| Compound | System | Functional | Remark | Result |
|---|---|---|---|---|
| first intermediate in the aqueous cleavage of the B-N bond of B(NH2)(OH)-NHB(NH2)2 (a cluster model of boron nitride) by F⁻ | 3 further explicit waters, etchant at 1 mol/L, associative path; at this point: adduct | ωB97M-V/SMD//B3LYP-D4 | - | Wiberg index of the scissile B–N bond to the leaving group 0.81; IAO net charge q(B) of the central atom 0.85 e; partial charge on the leaving nitrogen from intrinsic atomic orbital analysis -0.89 e; new-bond B–F Wiberg index 0.64 |
| MeOH adsorbed on fluorinated monoclinic ZrO2(-111), with 18.0 F per nm² | non-dissociative adsorption, θ = 0.75 nm⁻² | rev-vdW-DF2//r2SCAN+rVV10 | not checked against measurements; the surface is metastable, as it has a lower form; a bond of the surface opens | ΔE_ads (negative means binding) -1.12 eV |
| protolysis of C4H5O5⁻ in water (C4H5O5⁻ ⇌ C4H4O5²⁻ + H⁺) | ligand, in any protonation state: L-malate | LC-ωPBE-D3(BJ)/SMD//B3LYP-D4 with no outer waters and a literature proton hydration energy | the same calculation in ωB97M-V/SMD missed its lab check; the method's mean absolute error on like measurements is 3.8 log units | pK_a at 25 °C 12.0 |
| H loss from AlH(N(CH3)3)* to form Al(N(CH3)3)* + H* on RhAl(110) (Al/Rh-terminated) | - | harmonic transition-state theory on RPBE//rev-vdW-DF2 | - | log10(kf/s⁻¹) at 200 °C 13.0; log10(kf/s⁻¹) at 300 °C 13.1; log10(kf/s⁻¹) at 400 °C 13.1; log10 of the reverse rate constant in s⁻¹ at 300 °C, per site at unit coverages 10.9 |